Compound & Symmetry & Method & Remark & Result \\
\hline
Bi$_8$AuAsCl$_9$ & P2$_1$/c & r²SCAN+rVV10 & - & energy above hull 0.0 meV/atom; cohesive energy 2.85 eV/atom; density 6.99 g/cm³; formation energy with spin-orbit coupling -0.745 eV/atom \\
CaPt$_2$Ga$_2$ & P4/nmm & r²SCAN & - & permittivity at 633 nm (ε1) -13; permittivity at 633 nm (ε2) 17 \\
Cr2ZrTe4 & C2/m & r²SCAN+rVV10 & - & resistivity times mean free path along worst axis 128 ×10⁻¹⁶ Ω m²; spin polarisation of current 55 % \\
PaPu$_2$F$_{12}$ & C2/m & r²SCAN+U & - & electrons per atom (filled shells, Pa 6d) 1.3; band centre from the Fermi level (filled shells, Pa 6d) -6.76 eV; electrons per atom (filled shells, Pa 5f) 1.2; band centre from the Fermi level (filled shells, Pa 5f) -5.73 eV; electrons per atom (filled shells, Pu 6d) 1.0; band centre from the Fermi level (filled shells, Pu 6d) -5.95 eV \\
NiVTe & P$\bar{3}$m1 & HSE06 & - & calculated band gap 0.17 eV \\
SrY$_3$Ag$_4$ & P4/mmm & r²SCAN & - & mean Bader basin volume (Sr) 19.3 Å³; mean Bader basin volume (Y) 17.9 Å³; mean Bader basin volume (Ag) 31.7 Å³ \\
YNi$_2$GeP & I4mm & r²SCAN & - & unscreened plasma energy of free electrons 4.73 eV; least unscreened plasma energy over polarisations 4.15 eV; lowest plasmon 17.61 eV; sunlight absorbed by an opaque piece 48 %; daylight through a 10 nm film 32 %; width of hyperbolic range 0.00 eV \\
Ba$_2$Pt$_6$GaSn & C2/m & r²SCAN & - & unscreened plasma energy of free electrons 2.91 eV; least unscreened plasma energy over polarisations 2.18 eV; lowest plasmon 11.32 eV; sunlight absorbed by an opaque piece 46 %; daylight through a 10 nm film 24 %; width of hyperbolic range 0.00 eV \\
Mn2Fe3Ga3 & Pmmm & r²SCAN & - & mean Bader basin volume (Mn) 11.8 Å³; mean Bader basin volume (Fe) 12.5 Å³; mean Bader basin volume (Ga) 14.1 Å³ \\
AgV$_2$S$_4$ & P3m1 & r²SCAN+rVV10 & - & electrons per atom (filled shells, Ag 4d) 9.8; band centre from the Fermi level (filled shells, Ag 4d) -4.65 eV; electrons per atom (filled shells, V 3d) 3.9; band centre from the Fermi level (filled shells, V 3d) -2.47 eV; electrons per atom (filled shells, S 3p) 4.5; band centre from the Fermi level (filled shells, S 3p) -3.78 eV \\
Bi$_2$Sn$_2$Te$_5$ & P$\bar{3}$m1 & r²SCAN+SOC & - & r2SCAN gap with the coupling 0.00 eV \\
VNi$_2$Pd & I4/mmm & r²SCAN & - & nearest neighbours (Ni–Ni) 2.57 Å; nearest neighbours (V–Pd) 2.57 Å \\
La$_5$PtAg$_2$ & Pbam & r²SCAN & - & colour CIELAB (L*) 82; colour CIELAB (a*) -3; colour CIELAB (b*) 11; colour CIELAB (C*) 12 \\
LaPt2CuAl & I-4m2 & r²SCAN & - & unscreened plasma energy of free electrons 5.03 eV; least unscreened plasma energy over polarisations 4.27 eV; lowest plasmon 13.16 eV; plasmonic quality −ε1/ε2 at 633 nm 0.26; sunlight absorbed by an opaque piece 37 %; daylight through a 10 nm film 31 % \\
Ti$_3$Pd$_4$Cu$_2$ & C2/c & r²SCAN & - & energy of formation -0.47 eV/atom \\
Zr$_3$RhPt$_2$ZnAl$_2$ & Amm2 & r²SCAN & metallic, and in good metals electrons carry most of the heat & bulk over shear modulus 3.03; longitudinal sound speed 4.99 km/s; transverse sound speed 2.39 km/s; mean sound speed 2.69 km/s; Debye temperature 308 K; minimum lattice thermal conductivity 0.81 W/(m K) \\
SrPdPt2 & R-3m & r²SCAN & - & permittivity at 633 nm (ε1) -8.5; permittivity at 633 nm (ε2) 24 \\
magnesium sulfite (MgSO$_3$) & R$\bar{3}$ & r²SCAN shifted to the HSE06 gap & - & refractive index at 589 nm (across c) 1.72; refractive index at 589 nm (along c) 1.71 \\
NiZrS$_2$ & Pnma & r²SCAN & - & calculated band gap 0.00 eV \\
Au4Sb & Imma & r²SCAN & - & width of hyperbolic range 0.00 eV; mean interband ε2 from 800 to 2500 nm 49 \\
Li3CuF7 & Cm & HSE06 & - & calculated least direct gap 0.99 eV \\
La$_5$SnBi$_4$ & I4/m & r²SCAN+rVV10 & - & interband ε2 (0.5 eV) 21; interband ε2 (0.75 eV) 15; interband ε2 (1 eV) 14; interband ε2 (1.25 eV) 11; interband ε2 (1.5 eV) 9.4; interband ε2 (2 eV) 8.8 \\
Pt$_8$CuGa$_2$ & C2/m & r²SCAN & - & mean interband ε2 from 800 to 2500 nm 58 \\
ScCu4ZnAl2 & R-3m & r²SCAN & - & energy of formation -0.24 eV/atom \\